Computed values

| compound | system | theory | remark | infrared intensity per cell for polarization perpendicular to the surface [km/mol] |
|---|---|---|---|---|
| clean Si(001)-(2×1) surface | band of the As-H stretch of AsH2 bonded to Ge (the higher in wavenumber of 2 such; one mode per cell) at the reacting site after the step AsH3(g) → AsH2* + H* (at neighbouring atoms of two dimers in one row (bare Ge and bare Ge)), 2.4 nm² per periodic cell | rev-vdW-DF2 | not checked against measurements; the product may have lower forms | 3.4 |
| OH-terminated α-cristobalite SiO2(101) with 4.9 single Si-OH groups per nm² | band of the skeletal bend at CH bonded to two C (mixed with the C-C stretch of CH bonded to two C; skeletal bend at C bonded to two C and Si; the higher in wavenumber of 2 such; one mode per cell) at the reacting site after the step O-H* + SiPh(OMe)3 → O-SiPh(OMe)2* + MeOH, 1.6 nm² per periodic cell | r2SCAN+rVV10 | not checked against measurements; the product may have lower forms | 0.5 |